Calculated properties

formula	symmetry	system	functional	remark	result
PdSnS	P213, #198	-	DFT-HSE06	-	theoretical E_g^dir 0.718 eV
(010)-oriented Ca2Pt2GaSn3 surface	Cm, #8	8.7 Å thick film	DFT-PBEsol	-	E_vac − E_F 3.95 eV
NbGeAs	P4/nmm	neutral Nb-on-Ge antisite, 24-atom cell	DFT-r2SCAN	-	avg. 1NN radial relaxation around the defect (+ outward, − inward) 0.032 Å; displacement d_max of the most displaced host atom 0.048 Å
InVCGe	R3m, #160	2D sheet, 2-layer slab	rev-vdW-DF2	doubtful	E_vac − E_F 4.10 eV
FeRh2Pt	P4/mmm, #123	neutral iron monovacancy (V_{Fe}), 32-atom supercell, referenced to the pure elements	DFT-PBEsol	-	formation enthalpy 2.01 eV
CoTe	P4/nmm, #129	2D sheet, number of layers: 1	rVV10	-	density of states N(E) averaged over approximately E_F ± 0.2 eV 1.293 states/eV per atom
BaMgAgGe2	I-4m2, #119	-	DFT-r2SCAN	-	a-axis lattice constant 4.585 Å; c 11.24 Å; density 5.829 g cm⁻³; mean nearest-neighbour distance 2.822 Å; shortest nearest-neighbor distance 2.554 Å
(110)-oriented double perovskite Ba2YOsO6 surface	-	11.8 Å thick film	DFT-r2SCAN	not the ground state	surface energy per unit area 1.55 J m⁻²
(100)-oriented Pb3SSeTe surface	C2/m, #12	6.5 Å thick film	DFT (LDA)	-	theoretical band gap 0.00 eV
YTi2Co2	I4/mmm, #139	nickel atom occupying a cobalt lattice site (Ni_{Co}), site fraction 1/10	rMS-RPBEl	-	density of states N(E) averaged over approximately E_F ± 0.4 eV 0.806 states/eV per atom
Sc3HfPd4	R-3m, #166	niobium atom occupying a hafnium lattice site (Nb_{Hf}), site fraction 1/4	DFT-PBEsol	-	density of states N(E) averaged over approximately E_F ± 0.4 eV 0.831 states/eV per atom
ScRh6As4	P-6m2	Sb substituting for As (9-fold site), 1 in 12	DFT-PBEsol	-	ΔE_sub 0.55 eV
Rb4ICl7	Amm2	-	DFT-HSE06	doubtful: the cell and its end members may not have kept one structure	formation energy referenced to the I4/mmm phases of RbCl2 and RbI2 52.05 meV atom⁻¹
MoRh3Zn2	P4/mmm	(110) surface, 4.0 Å film	DFT-r2SCAN	-	E_vac − E_F 4.72 eV
Sn2Ge2S3Se5	Pm	-	rVV10	without LO-TO splitting	highest-frequency Γ mode without LO–TO splitting 289 cm⁻¹
Sc5AsTe5	C2/m, #12	neutral scandium monovacancy (V_{Sc}) (site 3 of 3), 33-atom supercell, referenced to the pure elements	DFT (LDA)	doubtful: it includes the strain energy of another functional's geometry	formation enthalpy 2.33 eV
Bi2O2ClBr	P4mm	sheet, 1 layer	PBEsol+D3(BJ)	-	conduction band minimum below the vacuum level 5.14 eV
Y2CI2	R-3m, #166	-	rVV10	-	formation energy from the elements -1.24 eV/atom
(100)-oriented TiNb7 surface	I4/mmm, #139	11.5 Å thick film	DFT-r2SCAN	-	E_vac − E_F 4.58 eV
La3Cu4P4	Immm, #71	neutral oxygen interstitial defect (O_{i}), 33-atom supercell, referenced to the pure elements	DFT-HSE06	doubtful: it includes the strain energy of another functional's geometry	formation enthalpy -3.81 eV
Y3ZnGa3Ge2	P-62m, #189	-	DFT-PBEsol	-	lowest optical phonon frequency at Γ (imaginary shown as negative) 77.64 cm⁻¹
K2LaReN4	I-4	-	DFT-PBEsol	-	formation energy from the elements -0.64 eV/atom
(100)-oriented Y2Pd2Au surface	P4/mbm, #127	3.7 Å thick film	rMS-RPBEl	doubtful: it includes the strain energy of another functional's geometry	surface energy per unit area 1.27 J m⁻²
(100)-oriented LaPdGe2Si surface	I4mm, #107	8.9 Å thick film	DFT-r2SCAN	-	surface energy per unit area 0.89 J m⁻²